{"formula": "WRu2Co", "sg": "R-3m", "xc": "PBEsol", "density of states within about 0.2 eV of the Fermi energy [states/eV per atom]": 1.163, "average Fermi velocity [10⁵ m/s]": 3.775, "degree of spin polarisation around E_F [%]": -26.57, "highest spin magnetic moment among all atomic sites [Bohr magnetons]": 1.681}
{"formula": "CoNiAl6", "sg": "P-6m2", "xc": "SCAN", "density of states within about 0.2 eV of the Fermi energy [states/eV per atom]": 0.318}
{"formula": "Al5PtNi2", "sg": "I4/mmm", "case": "on the lattice of Fe5PtNi2", "xc": "PBEsol", "density of states within about 0.2 eV of the Fermi energy [states/eV per atom]": 0.186}
{"formula": "Cr2Ga", "sg": "I4/mcm", "xc": "WC", "density of states within about 0.2 eV of the Fermi energy [states/eV per atom]": 1.071}
{"formula": "TaW4", "sg": "I4/m", "xc": "PBEsol", "density of states within about 0.2 eV of the Fermi energy [states/eV per atom]": 0.373, "VRH shear modulus G [GPa]": 138.8, "Hill Young's modulus E_H [GPa]": 360.6, "elastic stiffness c11 [GPa]": 487.7, "elastic stiffness c12 [GPa]": 212.4, "elastic stiffness c13 [GPa]": 196.4, "expt.": "Ta0.2W0.8 (alloy, Im-3m): Young's modulus 321 GPa (polycrystal, powder metallurgy, read from smoothed curve)"}
{"formula": "PbGe3", "sg": "P-4m2", "case": "+0.5% biaxial strain in the (110) plane", "xc": "HSE06", "density of states within about 0.2 eV of the Fermi energy [states/eV per atom]": 0.043}
{"formula": "Rh2Ni", "sg": "P-3m1", "xc": "MGGAC", "density of states within about 0.2 eV of the Fermi energy [states/eV per atom]": 0.912, "average Fermi velocity [10⁵ m/s]": 4.630, "degree of spin polarisation around E_F [%]": 20.56, "highest spin magnetic moment among all atomic sites [Bohr magnetons]": 0.984}
{"formula": "In3AuAl3Ge2", "sg": "P-62m", "xc": "r2SCAN", "remark": "doubtful", "density of states within about 0.2 eV of the Fermi energy [states/eV per atom]": 0.326}
{"formula": "Heusler MnCo2Si", "xc": "TM", "density of states within about 0.2 eV of the Fermi energy [states/eV per atom]": 0.312, "average Fermi velocity [10⁵ m/s]": 5.001, "degree of spin polarisation around E_F [%]": 99.99, "highest spin magnetic moment among all atomic sites [Bohr magnetons]": 2.967, "expt.": "ordered moment 3.6 μB (L21, for Mn)"}
{"formula": "MoIrAu", "sg": "P21/m", "case": "on the lattice of MoIrNi", "xc": "r²SCAN+rVV10", "density of states within about 0.2 eV of the Fermi energy [states/eV per atom]": 0.523}
{"formula": "ZrMoCN", "sg": "R3m", "case": "at 3 GPa", "xc": "LDA", "density of states within about 0.2 eV of the Fermi energy [states/eV per atom]": 0.374, "average Fermi velocity [10⁵ m/s]": 4.984}
{"formula": "Hf4Mo", "sg": "R-3m", "xc": "r2SCAN", "density of states within about 0.2 eV of the Fermi energy [states/eV per atom]": 0.780}
{"formula": "HfTiMo2N2", "sg": "Pm", "case": "+4.5% shear strain between [001] and [010]", "xc": "LDA", "density of states within about 0.2 eV of the Fermi energy [states/eV per atom]": 0.444, "E_strained − E_unstrained [meV/atom]": 13.33, "shear component of the stress tensor [GPa]": 7.647}
{"formula": "Cu2InBO4", "sg": "I-4", "xc": "PBEsol", "density of states within about 0.2 eV of the Fermi energy [states/eV per atom]": 0.460}
{"formula": "Fe3Pt2", "sg": "P63/mmc", "xc": "r2SCAN", "density of states within about 0.2 eV of the Fermi energy [states/eV per atom]": 0.891, "degree of spin polarisation around E_F [%]": -57.20, "highest spin magnetic moment among all atomic sites [Bohr magnetons]": 3.307}
{"formula": "AgInSn", "sg": "C2/m", "case": "-1% uniaxial strain along [001]", "xc": "HSE06", "remark": "doubtful: it relaxed to a cell whose proportions differ from the given one's by over 8%", "density of states within about 0.2 eV of the Fermi energy [states/eV per atom]": 0.399, "E_strained − E_unstrained [meV/atom]": 0.360, "uniaxial tensile stress (negative in compression) [GPa]": -0.412}